Calculated properties

- orthorhombic Al5NP4 (#44): SCAN hole effective mass mh* harmonically averaged over directions 0.437 mₑ
- W2SSe3, sheet, +1.6% uniaxial strain in its plane, at right angles to a shortest lattice vector, other dimensions held: GFN1-xTB (tight binding) hole effective mass mh* harmonically averaged over directions 0.773 mₑ, strain energy per atom 2.608 meV per atom, uniaxial stress as force per unit width (positive for tension) 1.669 N/m
- ScGaN2 (R-3m), +3% uniaxial strain along [11-20], other dimensions held: GGA-PBEsol hole effective mass mh* harmonically averaged over directions 0.587 mₑ, strain energy per atom 11.23 meV per atom, stress along the uniaxial loading direction (positive for tension) 11.51 GPa
- melilite-type Ba2CdGe2O7, cell parameters taken from Ba2ZnGe2O7: r²SCAN (remark: doubtful) hole effective mass mh* harmonically averaged over directions 1.581 mₑ
- rhombohedral PbB2SnO6 (#148): GGA-PBE hole effective mass mh* harmonically averaged over directions 1.934 mₑ
- tetragonal SrPbTi2O6 (#123), external pressure of 6 GPa: r²SCAN (remark: doubtful) hole effective mass mh* harmonically averaged over directions 0.861 mₑ
- tetragonal Li3PTe4 (#121): GGA-PBE hole effective mass mh* harmonically averaged over directions 0.725 mₑ
- tetragonal Pb3Sn2Se2Te3 (#107), ε_[110] = -1.5%, uniaxial: r²SCAN hole effective mass mh* harmonically averaged over directions 0.138 mₑ
- Zr2Si3C5 (P3m1): SCAN hole effective mass mh* harmonically averaged over directions 0.474 mₑ
- orthorhombic BaCa2Ti3O9 (#65), cell parameters taken from BaSr2Ti3O9: GGA-PBE (remark: doubtful) hole effective mass mh* harmonically averaged over directions 1.178 mₑ
- BaSrHfZrO6 (Pmmm): vdW-DF2 (remark: doubtful) hole effective mass mh* harmonically averaged over directions 1.328 mₑ
- orthorhombic Cu2AlGaO4 (#44), (001)-plane biaxial strain: +1%, cell clamped out of plane: DFT-LDA (remark: doubtful) hole effective mass mh* harmonically averaged over directions 6.516 mₑ
- monoclinic Ga4TeSe2S (#8), (001) biaxial strain, ε = +2.4%: DFT-LDA (remark: doubtful: the gap is so narrow that the bands may be inverted) hole effective mass mh* harmonically averaged over directions 0.259 mₑ
- monoclinic Zn4S3Se (#6): GGA-PBEsol hole effective mass mh* harmonically averaged over directions 0.367 mₑ
- tetragonal BaHI (#129), [100]–[001] shear strain: +2.25%: GGA-PBE hole effective mass mh* harmonically averaged over directions 0.701 mₑ, strain energy per atom 0.793 meV per atom, shear stress 0.373 GPa
- monoclinic Zn2ZrTiO6 (#12), (001) biaxial strain, ε = +2%: GGA-PBE (remark: doubtful) hole effective mass mh* harmonically averaged over directions 1.940 mₑ